Task: estimate the DD-PBE0 on HSE06 geometries result for substitutional niobium on the aluminum site (Nb(Al)) in α-alumina (charge 0, spin 1, about C3 symmetry, nucleus: Al with 6 O at 1.84 to 1.98 Å, 3.57 Å from the atom with the most spin, mean of 3 alike) (remark: the sign means little, as η is near 1).
Answer: quadrupole coupling eQVzz/h of ²⁷Al 2.43 MHz

Q: What does PBEsol on HSE06 geometries give for substitutional magnesium on the aluminum site next to substitutional beryllium on the aluminum site (Mg(Al)–Be(Al)) in wurtzite aluminum nitride (charge 0, spin 1, about C1 symmetry, nucleus: Al with 4 N at 1.87 to 1.90 Å, 1.88 Å from the atom with the most spin)?
A: The quadrupole coupling eQVzz/h of ²⁷Al is 4.45 MHz and the net spin on the atom (in its Voronoi cell) is 0.001 electrons.